Q: What does GGA-PBEsol give for Hf2Ti2Mn3Ir (space group Pmmm, orthorhombic)?
A: The ΔE_mix vs. Pmmm Hf4Mn3Ir and Pmmm Ti4Mn3Ir is 43.68 meV/atom, the ν_H is 0.311, the longitudinal wave speed c_L in a polycrystal is 5.120 km s⁻¹, the aggregate shear-wave velocity V_S is 2.680 km s⁻¹ and the θ_D from elastic constants is 366.2 K.